Sb2SSe2 (space group R3m, No. 160), nanosheet, 1 layer thick | rVV10 (remark: doubtful) | electron affinity 5.46 eV
Si2Te2I (space group P-1, No. 2), nanosheet, N = 4 layers | mTASK | electron affinity 2.60 eV
MgTl2Cl4 (space group C2/m), (010) surface, 9.5 Å film | DFT-PBEsol | electron affinity 3.06 eV
RaAgPoF(100) slab (space group P4/nmm, No. 129), film 9.4 angstroms in thickness | DFT-r2SCAN | electron affinity 2.71 eV
Cd3O2Cl2(001) slab (space group P2_1/c, No. 14), film 11.9 angstroms in thickness | DFT-r2SCAN | electron affinity 4.58 eV
InAl2NAs2(11-20) slab (space group P3m1, No. 156), film 5.8 angstroms in thickness | N12-SX | electron affinity 4.12 eV
TlCuBiCl6(100) slab (space group C2, No. 5), film 13.8 angstroms in thickness | GAM | electron affinity 6.35 eV
ScSe2, nanosheet | DFT-PBEsol | electron affinity 4.45 eV
Sb2SeTe2 (space group P-1), sheet, 1 layer | HISS+SOC | electron affinity 4.60 eV
lithia (Li2O), (311) thin film, approximately 14 Å thick, with Cu on the outermost Li sites | HSEsol | electron affinity 1.02 eV
Ga2Al2PSb3(010) slab (space group Cm, No. 8), film 8.4 angstroms in thickness | DFT-PBEsol | electron affinity 4.19 eV
Rb2Na3Br5(010) slab (space group C2/m, No. 12), film 6.7 angstroms in thickness | BEEF-vdW | electron affinity 2.67 eV
double perovskite Ca2ScSbO6(010) slab, film 8.5 angstroms in thickness | DFT-HSE06 | electron affinity 3.16 eV
CuIrS2(11-20) slab (space group R-3m, No. 166), film 7.1 angstroms in thickness | r²SCAN+SOC | electron affinity 4.82 eV
V3PO7 (space group R3m), (11-20) surface, 12.0 Å film | r²SCAN+D3(BJ)-ATM | electron affinity 4.01 eV
KVSe2(11-20) slab (space group P6_3/mmc, No. 194), film 3.5 angstroms in thickness | HSE12 (remark: doubtful: the cells may differ in a second way, such as a distortion that only some of them made, so their differences needn't come from the stated change) | electron affinity 2.78 eV
La3NPBi(010) slab (space group P2_1/m, No. 11), film 6.5 angstroms in thickness | DFT-HSE06 | electron affinity 2.21 eV
lanthanum vanadate (LaVO4) (space group P4/nbm, No. 125), (100) surface plane, film 11.5 angstroms in thickness | DFT-r2SCAN | electron affinity 4.03 eV
NaTaBr6 (space group C2/m, No. 12), nanosheet, N = 2 layers | DFT-r2SCAN | electron affinity 4.95 eV
Rb2SrSn2Se4(010) slab (space group C2/m, No. 12), film 4.2 angstroms in thickness | DFT-r2SCAN | electron affinity 3.19 eV
Sn2Ge3SeTe4(11-20) slab (space group R3m, No. 160), film 4.3 angstroms in thickness | r²SCAN+rVV10 | electron affinity 3.92 eV
stannic oxide (SnO2) (space group Pnma, No. 62), (001) surface plane, film 11.3 angstroms in thickness | HISS | electron affinity 6.07 eV; vs expt.: SnO2 (P42/mnm): electron affinity = 4.8 eV
MgS2(001) slab (space group Pa-3, No. 205), film 12.1 angstroms in thickness | DFT-r2SCAN | electron affinity 3.01 eV
Ti2SnO6(11-20) slab (space group P-31m, No. 162), film 10.0 angstroms in thickness | HISS+SOC | electron affinity 4.55 eV